Calculated properties

Task: estimate the ωB97M-V//r2SCAN+rVV10 result for the reaction O-HfBr3* + H → O-HfBr2* + HBr (ligand's removal by a hydrogen atom; following O-H* + HfBr4 → O-HfBr3* + HBr; the grafted Hf is bonded to one O and one OH of the surface) on α-cristobalite SiO2(101) with 4.9 single silanols per nm² (1.63 nm² cell) (remark: not checked against measurements).
Answer: precursor-state adsorption energy before reaction (negative = bound) 0.02 eV, reaction energy from separated reactants to separated products 0.68 eV, E(adsorbed products) − E(separated reactants), before desorption 0.33 eV and energy required to desorb the gaseous product 0.35 eV